CdZn3S4 (space group Cm), (010) surface, 9.6 Å film; PBEsol; electron affinity 3.8 eV
Sr2ZnPAs (space group P21/m), (100) surface plane, thickness t = 21.1 Å; PBEsol+D3(BJ); electron affinity 2.0 eV